{"formula": "MnPS", "sg": "P21/c, monoclinic", "xc": "r²SCAN", "bulk-to-shear modulus ratio": 1.33, "P-wave velocity VP [km s⁻¹]": 7.11, "shear sound velocity [km s⁻¹]": 4.36, "mean sound velocity vm [km s⁻¹]": 4.81, "Debye temperature θD [K]": 582, "amorphous limit of the lattice thermal conductivity [W m⁻¹ K⁻¹]": 1.5}
{"formula": "zirconium monophosphide", "sg": "Fm-3m, cubic", "xc": "r²SCAN", "remark": "metallic, and in good metals electrons carry most of the heat", "bulk-to-shear modulus ratio": 1.70, "P-wave velocity VP [km s⁻¹]": 6.81, "shear sound velocity [km s⁻¹]": 3.91, "mean sound velocity vm [km s⁻¹]": 4.34, "Debye temperature θD [K]": 489, "amorphous limit of the lattice thermal conductivity [W m⁻¹ K⁻¹]": 1.2}
{"formula": "Li8PtO6", "sg": "R-3, rhombohedral", "xc": "r²SCAN", "bulk-to-shear modulus ratio": 1.59, "P-wave velocity VP [km s⁻¹]": 6.58, "shear sound velocity [km s⁻¹]": 3.85, "mean sound velocity vm [km s⁻¹]": 4.27, "Debye temperature θD [K]": 626, "amorphous limit of the lattice thermal conductivity [W m⁻¹ K⁻¹]": 1.9}
{"formula": "P-copper tungsten sulfide", "xc": "r²SCAN+rVV10", "bulk-to-shear modulus ratio": 1.55, "P-wave velocity VP [km s⁻¹]": 3.37, "shear sound velocity [km s⁻¹]": 1.99, "mean sound velocity vm [km s⁻¹]": 2.20, "Debye temperature θD [K]": 236, "amorphous limit of the lattice thermal conductivity [W m⁻¹ K⁻¹]": 0.53}
{"formula": "YPtGa", "sg": "Pnma, orthorhombic", "xc": "r²SCAN", "remark": "metallic, and in good metals electrons carry most of the heat", "bulk-to-shear modulus ratio": 3.62, "P-wave velocity VP [km s⁻¹]": 4.08, "shear sound velocity [km s⁻¹]": 1.83, "mean sound velocity vm [km s⁻¹]": 2.07, "Debye temperature θD [K]": 229, "amorphous limit of the lattice thermal conductivity [W m⁻¹ K⁻¹]": 0.60}
{"formula": "Zr3NiRhPtAl3", "sg": "P-6, hexagonal", "xc": "r²SCAN", "remark": "metallic, and in good metals electrons carry most of the heat", "bulk-to-shear modulus ratio": 2.63, "P-wave velocity VP [km s⁻¹]": 5.54, "shear sound velocity [km s⁻¹]": 2.78, "mean sound velocity vm [km s⁻¹]": 3.12, "Debye temperature θD [K]": 362, "amorphous limit of the lattice thermal conductivity [W m⁻¹ K⁻¹]": 0.94}
{"formula": "LaNi3CuAl", "sg": "P2/m, monoclinic", "xc": "r²SCAN", "remark": "metallic, and in good metals electrons carry most of the heat", "bulk-to-shear modulus ratio": 2.46, "P-wave velocity VP [km s⁻¹]": 5.06, "shear sound velocity [km s⁻¹]": 2.59, "mean sound velocity vm [km s⁻¹]": 2.91, "Debye temperature θD [K]": 350, "amorphous limit of the lattice thermal conductivity [W m⁻¹ K⁻¹]": 0.94}
{"formula": "HfNi5B2", "sg": "Immm, orthorhombic", "xc": "r²SCAN", "remark": "metallic, and in good metals electrons carry most of the heat", "bulk-to-shear modulus ratio": 2.09, "P-wave velocity VP [km s⁻¹]": 6.36, "shear sound velocity [km s⁻¹]": 3.44, "mean sound velocity vm [km s⁻¹]": 3.83, "Debye temperature θD [K]": 524, "amorphous limit of the lattice thermal conductivity [W m⁻¹ K⁻¹]": 1.6}
{"formula": "Mg3Zr2In3", "sg": "Pmmm", "xc": "r²SCAN", "remark": "metallic, and in good metals electrons carry most of the heat", "bulk-to-shear modulus ratio": 1.41, "P-wave velocity VP [km s⁻¹]": 5.03, "shear sound velocity [km s⁻¹]": 3.04, "mean sound velocity vm [km s⁻¹]": 3.36, "Debye temperature θD [K]": 360, "amorphous limit of the lattice thermal conductivity [W m⁻¹ K⁻¹]": 0.80}
{"formula": "bütschliite K2Ca(CO3)2", "xc": "r²SCAN", "bulk-to-shear modulus ratio": 2.22, "P-wave velocity VP [km s⁻¹]": 5.69, "shear sound velocity [km s⁻¹]": 3.02, "mean sound velocity vm [km s⁻¹]": 3.38, "Debye temperature θD [K]": 420, "amorphous limit of the lattice thermal conductivity [W m⁻¹ K⁻¹]": 1.1}
{"formula": "perovskite SmRhO3", "xc": "r²SCAN", "bulk-to-shear modulus ratio": 2.75, "P-wave velocity VP [km s⁻¹]": 6.01, "shear sound velocity [km s⁻¹]": 2.97, "mean sound velocity vm [km s⁻¹]": 3.33, "Debye temperature θD [K]": 435, "amorphous limit of the lattice thermal conductivity [W m⁻¹ K⁻¹]": 1.3}
{"formula": "Ni5Ga6", "sg": "Immm", "xc": "r²SCAN", "remark": "metallic, and in good metals electrons carry most of the heat", "bulk-to-shear modulus ratio": 2.57, "P-wave velocity VP [km s⁻¹]": 5.31, "shear sound velocity [km s⁻¹]": 2.69, "mean sound velocity vm [km s⁻¹]": 3.01, "Debye temperature θD [K]": 385, "amorphous limit of the lattice thermal conductivity [W m⁻¹ K⁻¹]": 1.1}
{"formula": "LaCoCuSi2", "sg": "I-4m2", "xc": "r²SCAN", "remark": "metallic, and in good metals electrons carry most of the heat", "bulk-to-shear modulus ratio": 1.42, "P-wave velocity VP [km s⁻¹]": 5.94, "shear sound velocity [km s⁻¹]": 3.58, "mean sound velocity vm [km s⁻¹]": 3.95, "Debye temperature θD [K]": 460, "amorphous limit of the lattice thermal conductivity [W m⁻¹ K⁻¹]": 1.1}
{"formula": "La6Sb3As2P", "sg": "C2/m, monoclinic", "xc": "r²SCAN+rVV10", "remark": "metallic, and in good metals electrons carry most of the heat", "bulk-to-shear modulus ratio": 1.68, "P-wave velocity VP [km s⁻¹]": 4.39, "shear sound velocity [km s⁻¹]": 2.53, "mean sound velocity vm [km s⁻¹]": 2.81, "Debye temperature θD [K]": 264, "amorphous limit of the lattice thermal conductivity [W m⁻¹ K⁻¹]": 0.52}
{"formula": "SrCaZr2O6", "sg": "Cmmm, orthorhombic", "xc": "r²SCAN", "bulk-to-shear modulus ratio": 1.64, "P-wave velocity VP [km s⁻¹]": 7.62, "shear sound velocity [km s⁻¹]": 4.42, "mean sound velocity vm [km s⁻¹]": 4.90, "Debye temperature θD [K]": 612, "amorphous limit of the lattice thermal conductivity [W m⁻¹ K⁻¹]": 1.6}
{"formula": "arsenopyrite iron arsenide sulfide", "xc": "r²SCAN", "bulk-to-shear modulus ratio": 1.17, "P-wave velocity VP [km s⁻¹]": 7.17, "shear sound velocity [km s⁻¹]": 4.53, "mean sound velocity vm [km s⁻¹]": 4.99, "Debye temperature θD [K]": 613, "amorphous limit of the lattice thermal conductivity [W m⁻¹ K⁻¹]": 1.5}